DFT results

Formula	Theory	Remark	Result
Cl_O defect in a-In-Zn-O (In/Zn = 1/2)	r²SCAN	a learned potential made the glass; not checked against measurements; the sites that gave a value needn't be typical	standard deviation over sites of the reaction energy of filling the O vacancy (from ½Cl2, charge 0 when empty and +1 when filled, Fermi level at the conduction band minimum) 0.50 eV; standard deviation over sites of the reaction energy of filling the O vacancy (from ½Cl2, charge +2 when empty and +1 when filled, Fermi level at the conduction band minimum) 0.66 eV
N_O defect in a-In-Zn-O (In/Zn = 2/1)	HSE	a learned potential made the glass; not checked against measurements, and a related check on crystals missed; the sites that gave a value needn't be typical	standard deviation over sites of the reaction energy of filling the O vacancy (from ½N2, charge 0 when empty and -1 when filled, Fermi level at the conduction band minimum) 0.60 eV
amorphous InGaZnO₄ with one O atom replaced by F	HSE	a learned potential made the glass; not checked against measurements	standard deviation over sites of the reaction energy of filling the O vacancy (from ½F2, charge 0 when empty and +1 when filled, Fermi level at the conduction band minimum) 0.41 eV; standard deviation over sites of the reaction energy of filling the O vacancy (from ½F2, charge +2 when empty and +1 when filled, Fermi level at the conduction band minimum) 0.47 eV
one N atom replacing one O atom in amorphous In-Ga-Zn oxide (In:Ga:Zn atomic ratio 1:1:2)	HSE	a learned potential made the glass; not checked against measurements, and a related check on crystals missed	standard deviation over sites of the reaction energy of filling the O vacancy (from ½N2, charge 0 when empty and -1 when filled, Fermi level at the conduction band minimum) 0.51 eV; standard deviation over sites of the reaction energy of filling the O vacancy (from ½N2, charge +2 when empty and -1 when filled, Fermi level at the conduction band minimum) 0.58 eV